compound & case & theory & density of states within about 0.2 eV of the Fermi level [states/eV per atom] & largest spin moment on one atom [μB] \\
\hline
CoAgAl2 & (110) film, about 8 Å thick (on the ordered crystal's own axes) & WC & 0.489 & 0.096 \\